{"compound": "Co2MnAl (100) deposited on KrF2 (101)", "method": "r²SCAN+rVV10", "minimum atom–atom distance between film and substrate [Å]": 1.75, "interfacial dipole shift [eV]": -1.94}
{"compound": "monoclinic GeP7", "space_group": "P21/c", "method": "HSE06 + SOC", "thermoelectric power of the undoped crystal along its second-best conducting axis at 600 K [μV K⁻¹]": 38}
{"compound": "Cu6TaVS8", "space_group": "P-4m2", "method": "GW (G₀W₀@r²SCAN)", "calculated E_g (with SOC) [eV]": 2.17}
{"compound": "tetragonal lanthanum manganese rhodium silicide (LaMnRhSi2)", "space_group": "I-4m2", "method": "r²SCAN + SOC", "orbital magnetic moment of manganese with spins along [1 0 −0.23] [μ_B]": 0.019, "orbital magnetic moment of rhodium with spins along [1 0 −0.23] [μ_B]": -0.007, "μ_orb of Mn (spins ∥ b) [μ_B]": 0.019}
{"compound": "FePd6Al", "space_group": "Cmmm", "method": "r²SCAN + SOC", "orbital magnetic moment of iron with spins along the a axis [μ_B]": 0.056, "orbital magnetic moment of iron with spins along c [μ_B]": 0.060}
{"compound": "cubic scandium aluminum nitride (Sc6Al2N)", "space_group": "Fm-3m", "method": "r²SCAN", "root-mean-square displacement of Sc along one axis at 298 K [Å]": 0.084, "root-mean-square displacement of Al along one axis at 298 K [Å]": 0.084, "root-mean-square displacement of N along one axis at 298 K [Å]": 0.077}
{"compound": "tetragonal YIr2In7 intermetallic", "space_group": "I4/mmm", "method": "r²SCAN", "EFG V_zz (Ir) [×10²¹ V/m²]": -4.22, "asymmetry parameter η of the Ir EFG tensor": 0.00, "Ir quadrupolar coupling constant C_Q (absolute value) [MHz]": 83.3, "highest-frequency Ir NQR line [MHz]": 41.7}
{"compound": "ZnV0.5Rh1.5O4", "space_group": "Fd-3m", "system": "random alloy", "method": "HSE06", "calculated band gap [eV]": 2.62}
{"compound": "monoclinic CoNiIr intermetallic", "space_group": "C2/m", "method": "r²SCAN", "EFG V_zz (Ir) [×10²¹ V/m²]": -7.18, "asymmetry parameter η of the Ir EFG tensor": 0.51, "Ir quadrupolar coupling constant C_Q (absolute value) [MHz]": 142, "highest-frequency Ir NQR line [MHz]": 73.9}
{"compound": "ternary skutterudite Ge3Ir2S3", "space_group": "R-3", "system": "Cl on S's site, site 18f at 0.03 0.19 0.83", "method": "HSE06", "(+/0) charge transition level above the VBM [eV]": 1.12, "donor ionization energy (+/0) [eV]": 0.47, "acceptor ionization energy (0/-) [eV]": 1.18, "(0/-) charge transition level below the CBM [eV]": 0.41}
{"compound": "rhombohedral strontium iridium oxide (Sr4IrO6)", "space_group": "R-3c", "method": "r²SCAN", "EFG V_zz (Ir) [×10²¹ V/m²]": -28.5, "asymmetry parameter η of the Ir EFG tensor": 0.61, "Ir quadrupolar coupling constant C_Q (absolute value) [MHz]": 563, "highest-frequency Ir NQR line [MHz]": 298}
{"compound": "YSi (010) deposited on B4C (010)", "method": "r²SCAN+rVV10", "interfacial dipole shift [eV]": -2.21}
{"compound": "ZrTi2Cu", "space_group": "Immm", "method": "r²SCAN", "4d-projected local density of states at the Fermi level per eV per zirconium atom": 1.05, "3d-projected local density of states at the Fermi level per eV per titanium atom": 0.96, "3d-projected local density of states at the Fermi level per eV per copper atom": 0.17}
{"compound": "Nb (110) deposited on Mo2C (101)", "method": "r²SCAN+rVV10", "remark": "this method failed its lab check", "work of separation (WoS) [J/m^2]": 4.42, "W_ad (capped at 2γ_metal) [J/m^2]": 4.42, "wetting angle θ [deg]": 38}
{"compound": "trigonal calcium manganese copper arsenide (Ca3Mn2Cu2As4)", "space_group": "P-3m1", "method": "r²SCAN + SOC", "orbital magnetic moment of manganese with spins along c [μ_B]": 0.007, "orbital magnetic moment of manganese with spins along the a axis [μ_B]": 0.016}
{"compound": "scheelite lutetium niobate", "space_group": "I41/a", "system": "Nb_{Lu}, at the chemical potential limit most favorable to the defect", "method": "r²SCAN with HSE06 band edges", "remark": "further charges may be stable", "E_f(q = +1, E_F = E_VBM) [eV]": -2.97, "E_f(q = 0, E_F = E_VBM) [eV]": 1.22}
{"compound": "Y4RuIn3", "space_group": "P4/mmm", "method": "r²SCAN", "plasma frequency [eV]": 3.48, "rms Fermi velocity ⟨v_F²⟩^(1/2) [×10⁵ m/s]": 5.15, "resistivity–mean free path product (ρλ) [×10⁻¹⁶ Ω m²]": 23.1, "lowest Drude plasma frequency [eV]": 3.43, "maximum plasma energy ħω_p [eV]": 3.58, "ρλ along the most favorable axis [×10⁻¹⁶ Ω m²]": 19.4}
{"compound": "NbFe4Si2", "space_group": "P42/mnm", "method": "r²SCAN + SOC", "orbital magnetic moment of niobium with spins along c [μ_B]": 0.012, "orbital magnetic moment of iron with spins along c [μ_B]": 0.057, "orbital magnetic moment of silicon with spins along c [μ_B]": -0.001, "orbital magnetic moment of iron with spins along the a axis [μ_B]": 0.064, "orbital magnetic moment of silicon with spins along the a axis [μ_B]": -0.002}
{"compound": "monoclinic NbI3 (niobium triiodide)", "space_group": "C2/c", "method": "r²SCAN+rVV10", "ΔH_f [eV atom⁻¹]": -0.59}
{"compound": "AuRhTe2", "space_group": "R-3m", "system": "197Au Mössbauer spectrum", "method": "r²SCAN+rVV10", "Au Mössbauer ΔE_Q [mm/s]": -4.51, "EFG V_zz (Au) [×10²¹ V/m²]": -42.5, "asymmetry parameter η of the Au EFG tensor": 0.00}
{"compound": "rhombohedral lanthanum yttrium sulfide (La3YS6)", "space_group": "R-3", "method": "r²SCAN+rVV10 and r²SCAN", "m* (hole polaron) [m_0]": 2.9}
{"compound": "monoclinic C16H14N4O6", "space_group": "P21/c", "system": "V_{H}, Wyckoff position 4e at (0.29, 0.14, 0.99), chemical potentials fixed by the host's decomposition products", "method": "r²SCAN+rVV10 with HSE06 band edges", "remark": "further charges may be stable", "defect formation energy with E_F halfway between the VBM and CBM [eV]": 1.80}
{"compound": "tetragonal silver manganese aluminum telluride (Ag2MnAlTe4)", "space_group": "I-4", "method": "r²SCAN + SOC", "MCA constant [MJ/m³]": -0.89, "magnetic anisotropy ΔE [meV per magnetic atom]": -1.3}
{"compound": "Rb2NaAl6F21", "space_group": "C2", "system": "V on Al's site, site 4c at 0.19 0.22 0.31", "method": "r²SCAN with HSE06 band edges", "remark": "By its imaginary polar vibration the perfect crystal would distort at 0 K, and these numbers are for the undistorted form", "zero-phonon transition energy for electron capture by the q = +1 defect [eV]": 5.72}
{"compound": "Bi6HfO8(PO4)2", "space_group": "C2", "system": "Al on Hf's site", "method": "r²SCAN with HSE06 band edges", "acceptor ionization energy (0/-) [eV]": 0.74, "(0/-) charge transition level below the CBM [eV]": 3.38}
{"compound": "hexagonal CuSrOSe", "space_group": "P63mc", "method": "r²SCAN + SOC", "orbital magnetic moment of selenium with spins along c [μ_B]": -0.001, "orbital magnetic moment of oxygen with spins along the a axis [μ_B]": -0.007, "orbital magnetic moment of selenium with spins along the a axis [μ_B]": 0.004}
{"compound": "trigonal bismuth indium sulfide (Bi4In2S9)", "space_group": "P-3c1", "system": "n-type carriers", "method": "HSE06 + SOC", "peak relaxation-time-normalized power factor at 300 K with S at least 100 μV K⁻¹ in absolute value [×10¹⁰ W/(m K² s)]": 2.7, "peak relaxation-time-normalized power factor at 600 K with S at least 100 μV K⁻¹ in absolute value [×10¹⁰ W/(m K² s)]": 7.8}
{"compound": "wolframite-type gallium tantalate", "system": "W_{Ta}", "method": "r²SCAN with HSE06 band edges", "zero-phonon line for hole capture in charge state 0 [eV]": 3.97, "Franck–Condon shift for hole capture at charge 0 [eV]": 0.93, "⟨ħω⟩ (h⁺ capture, initial q = 0) [meV]": 83, "lower bound on the Huang–Rhys factor S for hole capture in charge state 0": 11.1, "classical nonradiative hole-trapping barrier (defect charge 0 before capture) [eV]": 2.50, "photoluminescence peak energy for radiative recombination of a valence-band hole with the defect in charge state 0 [eV]": 3.04}
{"compound": "Ni2In-type GaPtMn", "method": "PBE0", "ΔH_f [eV atom⁻¹]": -0.77}
{"compound": "hexagonal CdS (0001)A deposited on rhombohedral Al2O3 (0001)", "method": "r²SCAN+rVV10", "work of interfacial separation [J/m^2]": 1.26, "interfacial dipole shift [eV]": -0.11}
{"compound": "tetragonal MgMnSn4 intermetallic", "space_group": "I4/mcm", "method": "r²SCAN + SOC", "MCA constant [MJ/m³]": 1.12, "magnetic anisotropy ΔE [meV per magnetic atom]": 0.97}
{"compound": "NbIr3 (100) deposited on B4C (010)", "method": "r²SCAN+rVV10", "interfacial dipole shift [eV]": 0.00}